Calculated properties

We ran rev-vdW-DF2 on single Y atom on free-standing monolayer 1H-TaS₂ with one S of the top layer substituted by O (saddle-point geometry for through-sheet diffusion) and found that its shortest yttrium–tantalum distance is 3.21 Å and its sheet distortion energy (E_dist) is 6.76 eV.